Simulation summary

When the etch step *AlF + *O + HF(g) + HF(g) → *AlF-F + *O-H + HF(g) (HF splitting its H-F bond over AlF and O, with a second HF as the proton's relay) on amorphous Al2O3 with 7.2 F per nm² (at a site with one Al that starts bonded to F at 1.78, O at 1.80, O at 1.88, O at 1.88 and O at 1.88 Å, 1.11 nm² cell) is calculated with r2SCAN+rVV10 (remark: not checked against measurements; a better way to the gas may need less; one patch of a glass that a learned potential made; one site of one small amorphous model; the surface is metastable, as it has a lower form), the desorption energy of the gaseous product is 0.92 eV.
We ran HSE06-D3(BJ)//r2SCAN+rVV10 with a ωB97M-V cluster correction on the etch step (*Si)2(*SiH)SiH + Br(g) → (*Si)2(*SiH)Si• + HBr(g) (Br• taking H) on Si(100)-(2×1), with one H on each dimer atom (1.18 nm² cell) (remark: not checked against measurements; the product is barely a minimum) and found that its desorption energy of the gaseous product is 0.16 eV.
We ran r2SCAN+rVV10 on the reaction F* + SiF3* → SiF4 (ligand's removal by a reducing agent's fragment; following SiF4 → SiF3* + F*; the grafted Si is bonded to two Cu of the surface) on clean copper (111) surface (0.88 nm² cell) (remark: not checked against measurements; includes a rearrangement after desorption) and found that its desorption energy of the gaseous product is -0.65 eV.
When the etch step *PH2 + *PH → *P + PH3(g) (PH3 forming from PH2 and a neighbouring PH; once the site has reacted with 3 HBr) on unpassivated InP(110) surface (1.47 nm² cell) is calculated with rev-vdW-DF2//r2SCAN+rVV10 (remark: not checked against measurements; a better way to the gas may need less; other bonds change too; the reference surface relaxed to a lower form), the desorption energy of the gaseous product is 0.94 eV.
We ran rev-vdW-DF2//r2SCAN+rVV10 on the etch step *Ga + *NH2 + HF(g) → *Ga-F + NH3(g) (HF turning NH2 into NH3; once the site has reacted with 1 HF) on GaN(10-10), with one F on each top Ga and one H on each top N (0.99 nm² cell) (remark: not checked against measurements; a better way to the gas may need less; includes a rearrangement after desorption) and found that its desorption energy of the gaseous product is 0.52 eV.
When the etch step *OH + *OH → *O + H2O(g) (H2O forming from OH and a neighbouring OH; once the site has reacted with 2 HBr) on bare wurtzite ZnO(10-10) (1.34 nm² cell) is calculated with rev-vdW-DF2//r2SCAN+rVV10 (remark: not checked against measurements; includes a rearrangement after desorption), the desorption energy of the gaseous product is 0.89 eV.
When the etch step (*N)2(*NH)SiH + HF(g) + NH3(g) → (*N)(*NH)SiHF + *NH + NH3(g) (HF breaking the Si-N back bond (to *N), with NH3 as the proton's relay) on β-Si3N4(0001) with 6.0 Si-H and 6.0 NH per nm² (1.50 nm² cell) is calculated with HSE06-D3(BJ)//r2SCAN+rVV10 with a CCSD(T) cluster correction (remark: not checked against measurements; a better way to the gas may need less), the desorption energy of the gaseous product is 0.30 eV.
When the etch step *W + *NH2 + HF(g) → *W-F + NH3(g) (HF turning NH2 into NH3; once the site has reacted with 2 HF) on bare tetragonal W2N(001), of the β-Mo2N type (1.46 nm² cell) is calculated with r2SCAN+rVV10 (remark: not checked against measurements; a better way to the gas may need less; the surface is metastable, as it has a lower form), the desorption energy of the gaseous product is 1.96 eV.